Simulation summary

Crystal & Symmetry & Case & Functional & Remark & Result \\
\hline
m-HfO$_2$ & - & As$_{\mathrm{O}}$ defect, 4-fold Hf-coordinated O site, mean distance 2.20 Å, total magnetic moment 0 μB for q = +5 and 1 μB for q = +4, metastable configuration for q = +5 & HSE06 & it has rearranged away from the named sites; one charge is never the lowest (negative U); an unsure charge correction; such values missed their lab check & free-to-bound emission linewidth at 0 K (electron capture in charge state +5) 0.55 eV \\
gas-phase ion-pair formation e⁻ + EtNH2 → NH2CH2CH2⁺ (rearranged) + H⁻ + e⁻ & - & parent molecule: ethylamine & ωB97M-V//ωB97X-D3(BJ) & not checked against measurements & thermochemical reaction threshold ΔE(0 K) 8.71 eV \\
reaction Al(N(CH3)2)(acac)* → Al(N(CH3)2)* + acac* on Al-terminated θ-CuAl2(001) & - & acac: acetylacetonate & r2SCAN+rVV10//rev-vdW-DF2 & the same calculation in rev-vdW-DF2 missed its lab check; DFT didn't follow the whole path & energy barrier for the surface reaction from the adsorbed initial state 1.10 eV \\
gas-phase reaction GaH2(OiPr) → GaH3 + Me2CO & - & - & r2SCAN-D4//PBE0-D3(BJ) & not checked against measurements & ΔH_298K for the reaction 115.9 kJ mol⁻¹ \\
Na atom occupying an Ti site in amorphous TiSi & - & avg. over sites & r2SCAN & not checked against measurements; a learned potential made the glass & substitutional defect formation energy (bulk Na and bulk Ti reservoirs) 2.29 eV \\
Zn & P6$_3$/mmc, no. 194 & glide on (10-11) with slip vector 1/3[-12-10] & r2SCAN & not checked against measurements & γ$_{us}$ (normal and lateral relaxation) 527 mJ/m²; position of the unstable stacking fault as a fraction of the slip vector (normal and lateral relaxation) 0.5 \\
nitrogen diffusion from below toward the Rh(111) surface & - & 3 N* per cell, areal density 5.3 nm⁻², weakest-binding N emerging from its minimum-energy site ≤ 2.15 Å deep to its minimum-energy surface site, other N* staying adsorbed & BEEF-vdW + harmonic transition-state theory on rescaled rev-vdW-DF2 geometries and vibrations & not checked against measurements & log10 k (k in s⁻¹) at 200 °C 7.8; log10 k (k in s⁻¹) at 300 °C 8.7; log10 k (k in s⁻¹) at 400 °C 9.4 \\
amorphous SiO2 with 4.1 OH per nm² & - & reaction O-[C3H9Si]* + InMe3 → O-InMe2* + [C3H9Si]Me (InMe3 = trimethylindium) at a full inhibitor layer of (dimethylamino)trimethylsilane (bound by SiMe3(NMe2) + H* → SiC3H9* + C2H7N; 2.8 per nm²), 1.45 nm² cell, gas at 10 Pa & transition-state theory on optB88-vdW//r2SCAN+rVV10 & not checked against measurements; one patch of a glass that a learned potential made; the slab has a lower form; with estimated vibrations & common logarithm of the forward reaction rate coefficient (per second, from the adsorbed state) at 250 °C -11.4 \\
bare Mo(110) & - & reaction Mo(CO)6 → Mo(CO)5* + CO* at a full inhibitor layer of acetylacetone (enol) (bound by Hacac → C5H7O2* + ½ H2; 3.3 per nm²), 1.54 nm² cell & optB88-vdW//r2SCAN+rVV10 & not checked against measurements & reaction energy from the separated reactants to the adsorbed products 0.42 eV \\
the reaction Al(CH3)3Cl* → Al(CH3)3* + Cl* on Al/Ir-terminated IrAl(110) & - & - & harmonic transition-state theory on r2SCAN+rVV10//rev-vdW-DF2 & the same calculation in rev-vdW-DF2 missed its lab check on barriers; further bonds break past the saddle & log10(k$_f$/s⁻¹) at 200 °C 11.5; log10(k$_f$/s⁻¹) at 300 °C 11.8; log10(k$_f$/s⁻¹) at 400 °C 11.9 \\
ZrO$_2$ in the antipolar Pbca structure with a cation-site Sn doping level of 25% & - & 0 GPa, Zr$_{24}$Sn$_8$O$_{64}$ quasirandom supercell, single configuration & HSE06 on r2SCAN+rVV10 geometries & not checked against measurements & calculated energy gap (counting any defect levels) 4.89 eV \\
a-Ga-Zn-O (cation ratio Ga:Zn = 1:5) & - & Zn atom (bonded to 4 O at 1.92 to 1.99 Å), non-defective cell, melt-quench realization 1 & r2SCAN with semicore states & such values missed their lab check; a learned potential made the glass & C_Q(⁶⁷Zn) 15.7 MHz \\
low-density amorphous InGaZnO$_4$ (5.53 g/cm³) & - & O atom (bonded to 1 In, 1 Ga and 1 Zn; to 1 In, 1 Ga and 2 Zn without the defect; 2.65 Å from the defect) at interstitial H (charge +1; as a hydroxyl; nearest metals Zn at 2.5 Å, In at 2.6 Å, Zn at 2.6 Å, Ga at 2.7 Å and Zn at 2.9 Å) & HSE06 on r2SCAN geometries & such values missed their lab check; a learned potential made the glass; the structure isn't a minimum in HSE06; includes a lasting rearrangement of the glass & ¹⁷O quadrupolar coupling constant C_Q 5.62 MHz \\
bare Ru(0001) & - & reaction Ru(tmm)(CO)3 → Ru(tmm)(CO)2* + CO* (Ru(tmm)(CO)3 = tricarbonyl(trimethylenemethane)ruthenium) at a full inhibitor layer of HCOOH (bound by HCOOH → CHO2* + ½ H2; 7.6 per nm²), less one molecule per cell,, 1.57 nm² cell, gas at 10 Pa & transition-state theory on optB88-vdW//r2SCAN+rVV10 & not checked against measurements; from a constrained structure, not a true saddle; the inhibitors move aside, over an unknown barrier; the top may be a constrained point on the way into the layer; with estimated vibrations & Arrhenius activation energy at 250 °C, relative to the adsorbed state 0.83 eV; common logarithm of the forward reaction rate coefficient (per second, from the adsorbed state) at 250 °C 4.7; log10 k$_r$ (reverse reaction, k$_r$ in s⁻¹) at 250 °C 9.0; log10(r$_{fwd}$ / s⁻¹) per site at 250 °C, reverse reaction neglected -1.6 \\
gas-phase ion-pair formation e⁻ + Si(NH2)(NMe2) → Si(NMe2)⁺ + NH2⁻ + e⁻ & - & - & B2GP-PLYP-D3(BJ)//ωB97X-D3(BJ) & not checked against measurements & thermochemical reaction threshold ΔE(0 K) 9.85 eV \\
[001] symmetric tilt grain boundary Σ17(530) of fcc iridium & - & - & r2SCAN + Landauer transport & this method missed its lab check; may not be converged & AR 0.522 fΩ m²; mean electron reflection probability 51.7 %; specific Landauer conductance (per unit area) 0.9897 ×10¹⁵ S/m² \\
loss of one H atom from adsorbed AlHI$_2$ to the Al/Co-terminated CoAl(110) surface, leaving AlI$_2$* and H* & - & - & harmonic transition-state theory on rev-vdW-DF2 & this method missed its lab check on barriers; a bond is so stretched that an adsorbate may be little more than its pieces; only an estimate, as no saddle converged & log10 k$_b$ (s⁻¹ per site, unit coverages) at 300 °C 5.0 \\
the reaction Ti(N(CH3)2)* → Ti(CH3NCH2)* + H* on Al-terminated γ-TiAl(110) & - & - & RPBE//rev-vdW-DF2 & the barrier may be too low, as DFT didn't follow the whole path & energy barrier for the surface reaction from the adsorbed initial state 0.64 eV \\
B$_4$C & Cm, no. 8 & P$_{\mathrm{C}}$ defect, site 2a, first coordination shell 6 × B, average site–B distance 1.74 Å & r2SCAN with HSE06 band edges & this method missed its lab check & highest thermodynamically stable charge state 1 e; minimum stable charge state -1 e \\
a-In-Ga-O (cation ratio In:Ga = 1:2) & - & In atom (neighbours O at 2.04, 2.10, 2.17, 2.26, 2.37 and 2.41 Å; nearest metal Ga at 2.96 Å; 5.94 Å from the defect) at an O vacancy holding one H (charge 0; as H on metal; the missing O was bonded to 2 In and 1 Ga; nearest metals Ga at 1.8 Å, In at 2.2 Å, In at 2.3 Å, Ga at 3.0 Å and Ga at 3.4 Å) & LAK on r2SCAN geometries & a learned potential made the glass; this form is never the stable one in HSE06 & s-orbital spin population in the atom's PAW sphere 0.002 electrons; p-orbital spin population in the atom's PAW sphere 0.001 electrons; atomic d spin population ρ$_d$ within the PAW radius 0.000 electrons \\
polar orthorhombic (Pca21) ZrO2 with La on 6.25% of the cation sites and compensating vacancies on 1.56% of the O sites, with the dopants filling adjacent cation planes in turn, normal to the polar phase's c axis & - & stress-free, Zr30La2O63 cell & HSE06 & not checked against measurements & polycrystalline bulk modulus in the Hill approximation 191 GPa; modulus of rigidity (Hill average) 96 GPa \\
oxygen substituting for nitrogen at the 180-degree domain wall on (21-30) in wurtzite AlN & - & IDB* wall with kinks 2½ cells apart that move as it steps, under +2% biaxial strain transverse to the polar axis, one defect of charge +1 per 82 Å² of wall & LDA on r2SCAN+rVV10 geometries & not checked against measurements; uncorrected for its images' field, which can attract the wall & defect binding energy at the domain wall, where positive values favor binding 0.118 eV; absolute difference in defect energy between the two domains 0.000 eV \\
AlNi & Pm-3m, no. 221 & under equibiaxial tensile strain in the (100) plane, relaxed along the normal & RPBE & past the first instability in r2SCAN & mean in-plane Cauchy stress at a biaxial strain of 20% 24.5 GPa; mean in-plane Cauchy stress at a biaxial strain of 22% 25.0 GPa; mean in-plane Cauchy stress at a biaxial strain of 24% 25.1 GPa; mean in-plane Cauchy stress at a biaxial strain of 26% 25.0 GPa; mean in-plane Cauchy stress at a biaxial strain of 28% 24.7 GPa; mean in-plane Cauchy stress at a biaxial strain of 30% 24.2 GPa \\
CsCl-type AlRh & - & - & PBEsol & not checked against measurements & ρ₀ × λ, isotropic constant electron mean free path 16.9 ×10⁻¹⁶ Ω m² \\